{"formula": "cubic Ca3BiN(110) grown on orthorhombic BaB2Se6(001)", "xc": "r2SCAN+rVV10 with HSE06 band edges", "valence-band offset (Ca3BiN minus BaB2Se6) [eV]": 1.47, "conduction-band offset (Ca3BiN minus BaB2Se6) [eV]": -0.411}
{"formula": "PtTa in contact with SiO2", "xc": "r²SCAN", "remark": "a learned potential made the glass", "gate electrode EWF [eV]": 4.29, "work function of the separated electrode [eV]": 4.38, "ideal work of separation with unrelaxed surfaces [J/m2]": 1.32}
{"formula": "LaGa0.25Sc0.75O3/PbHfO3 on PbHfO3(001)", "xc": "a dielectric-dependent hybrid + spin-orbit coupling", "valence-band offset (LaGa0.25Sc0.75O3 minus PbHfO3) [eV]": -0.811, "calculated band gap of LaGa0.25Sc0.75O3 [eV]": 6.26, "calculated band gap of PbHfO3 [eV]": 3.48}
{"formula": "tetragonal La2O2Te(103) grown on tetragonal Nd2O2Te(103)", "xc": "r2SCAN+rVV10 with HSE06 band edges", "remark": "4f levels left out", "valence-band offset (La2O2Te minus Nd2O2Te) [eV]": 0.0214, "conduction-band offset (La2O2Te minus Nd2O2Te) [eV]": 0.466}
{"formula": "cubic C(100) with a cubic LaPb3(100) overlayer", "xc": "r2SCAN+rVV10 with HSE06 band edges", "remark": "this method failed a lab check: a barrier's change between two metals on one substrate", "electron Schottky barrier [eV]": 4.48, "hole Schottky barrier [eV]": 0.829}
{"formula": "Zn on amorphous ZrO2", "xc": "r²SCAN", "remark": "a learned potential made the glass; this method failed a lab check: effective work function on HfO₂", "gate electrode EWF [eV]": 4.01}
{"formula": "cubic Pt(111)/tetragonal GeO2(100)", "xc": "r2SCAN+rVV10", "remark": "this method failed a lab check: work of separation", "work of separation [J/m2]": 0.740}
{"formula": "Ga2(HPO3)3", "sg": "P63/m", "xc": "r²SCAN", "ΔH_f [eV per atom]": -1.8}
{"formula": "Ru(0001)/CaCO3(10−14) (calcite structure)", "xc": "r2SCAN+rVV10", "remark": "this method failed a lab check: a work of adhesion's change between two substrates", "work of separation [J/m2]": 0.810, "metal–substrate work of adhesion W_a (not exceeding 2σ_metal) [J/m2]": 0.814, "contact angle [degrees]": 138}
{"formula": "tetragonal GeO2(100) with a monoclinic Co2Al9(001) overlayer", "xc": "r2SCAN+rVV10 with HSE06 band edges", "remark": "this method failed a lab check: a barrier's change between two metals on one substrate", "electron Schottky barrier [eV]": -0.0469, "hole Schottky barrier [eV]": 3.80}
{"formula": "hexagonal ThNi2(10-10)/cubic CdTe(110)", "xc": "r2SCAN+rVV10", "shortest nearest-neighbor distance across the interface [angstrom]": 2.51, "dipole potential step across the interface [eV]": 0.468}
{"formula": "cubic AlAs(110)/cubic MgO(100), lattice match 2", "xc": "r2SCAN+rVV10", "work of separation [J/m2]": 0.436, "shortest nearest-neighbor distance across the interface [angstrom]": 1.87, "dipole potential step across the interface [eV]": 1.39}
{"formula": "InP–AlAs0.3125P0.1875Sb0.5 heterointerface on InP(001)", "xc": "HSE06 + spin-orbit coupling", "conduction-band offset (AlAs0.3125P0.1875Sb0.5 minus InP) [eV]": 0.499, "valence-band offset (InP minus AlAs0.3125P0.1875Sb0.5) [eV]": -0.380, "calculated band gap of InP [eV]": 1.38, "calculated band gap of AlAs0.3125P0.1875Sb0.5 [eV]": 1.50}
{"formula": "R-3m SrCN2(01-12) on P-4m2 CdZnTe2(100) [zincblende (110)]", "xc": "r2SCAN+rVV10 with HSE06 band edges", "valence-band offset (SrCN2 minus CdZnTe2) [eV]": -1.48, "conduction-band offset (SrCN2 minus CdZnTe2) [eV]": 1.40}
{"formula": "TiNi6Cu", "sg": "P4/mmm", "xc": "r²SCAN", "ΔH_f [eV per atom]": -0.2}
{"formula": "monolayer MoTeS stacked on monolayer BiOI", "xc": "HSE06 with r2SCAN's spin-orbit shift", "calculated band gap of BiOI [eV]": 2.01, "calculated band gap of MoTeS [eV]": 1.49}
{"formula": "cubic Pt(100)/tetragonal ScVO4(101)", "xc": "r2SCAN+rVV10", "shortest nearest-neighbor distance across the interface [angstrom]": 2.15, "dipole potential step across the interface [eV]": 1.46}
{"formula": "cubic InTe(111)/rhombohedral Bi2Te2Se(0001), lattice match 2", "xc": "r2SCAN+rVV10", "shortest nearest-neighbor distance across the interface [angstrom]": 3.20, "dipole potential step across the interface [eV]": -0.173}
{"formula": "tetragonal TeO2(110) grown on rhombohedral RbHoO2(10-14)", "xc": "r2SCAN+rVV10 with HSE06 band edges", "remark": "4f levels left out", "valence-band offset (TeO2 minus RbHoO2) [eV]": -0.443, "conduction-band offset (TeO2 minus RbHoO2) [eV]": -1.38}
{"formula": "tetragonal Mo5Si3(110)/cubic BaF2(110)", "xc": "r2SCAN+rVV10", "shortest nearest-neighbor distance across the interface [angstrom]": 2.08, "dipole potential step across the interface [eV]": 2.20}
{"formula": "monolayer PtSeS stacked on monolayer Mo0.25W0.75Se2", "xc": "r2SCAN+rVV10", "adhesion energy [meV/Å²]": 16.2, "vdW gap width [angstrom]": 3.42, "interlayer dipole step [eV]": 0.151}
{"formula": "P21/m TiS3(101) on I4/mmm Bi2O2Se(101), fit 2", "xc": "r2SCAN+rVV10", "work of separation [J/m2]": 0.308, "shortest nearest-neighbor distance across the interface [angstrom]": 3.02, "dipole potential step across the interface [eV]": 0.473}
{"formula": "Sr0.5Pb0.5ZrO3–SrSnO3 heterointerface on PrScO3(001)", "xc": "a dielectric-dependent hybrid + spin-orbit coupling", "remark": "this method failed a lab check: barrier for electrons", "conduction-band offset (SrSnO3 minus Sr0.5Pb0.5ZrO3) [eV]": -1.33}
{"formula": "tetragonal Ba2SnO4(001) with a TiSi2(010) (Fddd) overlayer", "xc": "r2SCAN+rVV10 with HSE06 band edges", "remark": "this method failed a lab check: a barrier's change between two metals on one substrate", "electron Schottky barrier [eV]": 0.565, "hole Schottky barrier [eV]": 3.86}